Computed values

Crystal	Symmetry	Case	Functional	Remark	Result	experimental value
Al2In2PAs3	C2/m, no. 12	+1.2% biaxial strain in the (001) plane	LDA	-	density of states within about 0.2 eV of the Fermi level 0.419 states/eV per atom	-
A15 Fe	-	-	r²SCAN	-	net moment 2.68 μB per atom	Fe (Im-3m): saturation moment per atom 2.22 μB (ground state)
VPt5	Cmmm, no. 65	-	rev-vdW-DF2	-	density of states within about 0.2 eV of the Fermi level 1.170 states/eV per atom; spin polarisation near the Fermi level 21.71 %; largest spin moment on one atom 0.696 μB	-
La4Ti2MgZnN2	I4/mmm	-	HISS	-	density of states within about 0.2 eV of the Fermi level 0.464 states/eV per atom; spin polarisation near the Fermi level 16.38 %; largest spin moment on one atom 0.759 μB	-
HfZrTiTe6	P3m1, no. 156	-	BEEF-vdW	-	calculated band gap 0.00 eV	-
InNiF6	R-3, no. 148	-	GGA-PBEsol	doubtful	energy of formation -1.99 eV per atom	-
Cd3HgZn2Te6	Cm	+1% biaxial strain in the (100) plane	HISS	-	volume 32.8 Å³ per atom	-
Hf3O	R-3c, no. 167	-	r²SCAN	without LO-TO splitting	top optical phonon 451 cm⁻¹	-
Mg3N2	P6_3/mmc, no. 194	-	r²SCAN	without LO-TO splitting	top optical phonon 695 cm⁻¹	-
TaPt2	I4/mmm, no. 139	-	PET-MAD-S 1.6 (machine-learned potential)	-	energy of formation -0.78 eV per atom	-
Cu2ZnGeSe3Te	Cm, no. 8	on the lattice of Cu2CdGeSe3Te	HSE	doubtful	calculated smallest direct gap 0.558 eV	-
Cu3Sn4	C2/m, no. 12	+2.25% shear strain between [100] and [010]	GGA-PBEsol	without LO-TO splitting	top optical phonon 188 cm⁻¹	-